Calculated properties

Calculations on RbBrF [Fmmm] with r2SCAN-L yield a theoretical band gap of 2.47 eV.
With r²SCAN, we obtain for SiGe3O8 [Cc] an energy of formation of -2.07 eV per atom.
Calculations on an Ag-for-Cu substitution (Ag_Cu) in MnCuBr6 [C2/m] (site fraction 1/4) with r2SCAN+rVV10 (remark: doubtful) yield a substitution energy of 0.41 eV.
Calculations on TiHfSi4 [Pmma] with PET-OMat-S (machine-learned potential) (remark: without LO-TO splitting) yield a top optical phonon of 439 cm⁻¹.
Calculations on CoMoP [Pnma] with HISS yield a density of states within about 0.4 eV of the Fermi level of 0.267 states/eV per atom.
With GGA-PBEsol, we obtain for a Rh-for-Mo substitution (Rh_Mo) in scheelite-type barium molybdate [I4_1/a] (site fraction 1/4) a theoretical widest gap near the Fermi level of 1.229 eV and a theoretical gap between filled and empty levels of 0.000 eV. Experiment gives undoped BaMoO4 (scheelite, I41/a) an optical gap of 4.5 eV (powder, ball-milled 5 h at 500 rpm, crystallite size 24 nm, UV-Vis absorption).
Calculations on tetragonal yttrium niobate [I4_1/a] with GGA-PBEsol yield an energy of formation of -3.30 eV per atom.
Calculations on a Cr-for-Mg substitution (Cr_Mg) (6-fold site) in Nb6Mg3O11 [P-3m1] (site fraction 1/6) with HSE06 yield a theoretical widest gap near the Fermi level of 0.631 eV, a theoretical gap between filled and empty levels of 0.000 eV and a largest spin moment on one atom of 2.803 μB.
Calculations on a Sc-for-W substitution (Sc_W) in monoclinic magnesium tungstate (site fraction 1/4) with GGA-PBEsol yield a net spin moment of the cell of 3 μB and a largest spin moment on one atom of 0.554 μB.
With r²SCAN, we obtain for AlAuTi [P-6m2] a lattice constant a of 4.369 Å, a lattice constant c of 2.994 Å, a density of 9.120 g/cm³, a mean distance to the nearest neighbour of 2.659 Å and a shortest distance between two atoms of 2.523 Å.
With r2SCAN+SOC, we obtain for ZnPd4Ba2As3 [P-4m2] a density of states within about 0.4 eV of the Fermi level of 0.477 states/eV per atom.
With r²SCAN, we obtain for the (010) surface of GaInAg2Sr [Imm2] (slab thickness = 6.7 Å) a density of states within about 0.2 eV of the Fermi level of 0.429 states/eV per atom.
With HSE06, we obtain for Fe6Ho2BC3 [P-6m2] a theoretical band gap of 0.00 eV.
With GGA-PBEsol, we obtain for an Al-for-Sn substitution (Al_Sn) in SnIrSe [P2_1/c] (site fraction 1/12) a theoretical widest gap near the Fermi level of 0.479 eV and a theoretical gap between filled and empty levels of 0.000 eV.
Calculations on Mn4CoAl5 [P4/mmm] with r²SCAN yield a lattice constant a of 2.754 Å, a lattice constant c of 17.13 Å, a density of 5.286 g/cm³, a mean distance to the nearest neighbour of 2.574 Å and a shortest distance between two atoms of 2.430 Å.
Calculations on the neutral Sn vacancy (V_Sn) (next to 5 S and 1 Se) in a sheet of PtSn2S5Se (27-atom simulation cell, with respect to the elemental phases) with MACE-MPA-0+D3(BJ) (machine-learned potential) yield a defect formation energy of 3.82 eV.